r2SCAN gives Ti2ZnNi3Al2 (P-4m2) an electrical resistivity at 300 K of 53 μΩ·cm.
PET-OMAD-S (machine-learned potential) gives Ag2AsPN4 (I-4) a bulk modulus B_0 of 162 GPa.
PBEsol predicts that Al2SSe2 (Imm2) has a calculated lowest direct band-gap energy E_dir of 2.090 eV.
r2SCAN predicts that SrMo2Ge2C (P4/mmm) has a cell volume per atom of 17 A^3/atom.
r2SCAN+SOC gives Ca3CuSn2 (P4/mmm) a DOS near E_F (about ±0.2 eV) of 0.446 states/eV per atom.
LDA gives MgSiO3 (R3c) a CBM effective mass of 0.45 m₀.
HSE06 predicts that ordered MgZr0.5Ti0.5N2 (P2/m) has a cell volume per atom of 11 A^3/atom.
PET-MAD-S 1.6 (machine-learned potential) predicts that SnHgSe2 (R3m) has a cell volume per atom of 26 A^3/atom.
SCAN gives BaSrAlNbO6 (F-43m) a calculated VBM–CBM gap of 3.5 eV.
LDA predicts that PtCu3 (Cmmm) has a DOS near E_F (about ±0.2 eV) of 0.339 states/eV per atom and an average v_F of 6.828 10⁵ m/s.
PBEsol predicts that Al2B (R-3m) has an electrical resistivity at 300 K of 6 μΩ·cm.
PBEsol predicts that Y3ScIr4 (P4/mmm) has a DOS near E_F (about ±0.2 eV) of 0.322 states/eV per atom, a VRH shear modulus G of 61.61 GPa, a Young's modulus (Voigt–Reuss–Hill average) of 162.9 GPa, an elastic stiffness constant C11 of 233.2 GPa, an elastic stiffness constant C12 of 89.60 GPa and an elastic stiffness constant C13 of 123.8 GPa.
BLYP+D3(BJ) gives ordered MgSe0.5Te0.5 (P3m1) a cell volume per atom of 29 A^3/atom.
r2SCAN gives BaOsAsO6 (P312) (remark: not the ground state) a heat of formation of -1.8 eV per atom.
PBEsol predicts that HfZr5Ga3N3 (Cm) has a longitudinal sound velocity v_l (polycrystalline) of 6.080 km s⁻¹, a S-wave velocity of the polycrystalline material of 3.570 km s⁻¹ and a Debye temperature from elastic constants of 470.8 K.
r2SCAN predicts that CdZn3Se3Te (P3m1) has a calculated lowest direct band-gap energy E_dir of 0.914 eV.
B1WC gives ordered Sn0.25Si0.75 (Pmmn) (-0.75% equibiaxial strain in (010)) a calculated VBM–CBM gap of 0.9 eV.
PBEsol gives CaLuS2 (R-3m) a bulk modulus B_0 of 84 GPa.
HSE06 predicts that Hg3S2Se (Imm2) has a cell volume per atom of 27 A^3/atom.
MACE-MPA-0 (machine-learned potential) gives ordered LaAgZn0.5Hg0.5Ga2 (C222) a cell volume per atom of 22 A^3/atom.
BEEF-vdW gives rhombohedral BaTiO3 (R3m) (+1.6% biaxial strain in the (11-20) plane) an elastic strain energy of 3.857 meV per atom and a mean in-plane normal stress in the tension-positive convention of 3.026 GPa.
LAK gives VMo2P3 (R32) (remark: doubtful: it includes the strain energy of another functional's geometry) a heat of formation of -0.7 eV per atom.
PBEsol gives half-Heusler VFeSb (uniaxially strained by +0.5% along [001]) a theoretical density of 8.083 g/cc, a mean nearest-neighbour (NN) spacing of 2.480 Å, a min. V–1NN distance of 2.480 Å, a d_max from V to its first coordination shell of 2.480 Å and an average transverse strain of -0.133 %.
optB88-vdW predicts that TiCuZnGe (Pmmm) has a DOS near E_F (about ±0.2 eV) of 0.389 states/eV per atom and an average v_F of 5.139 10⁵ m/s.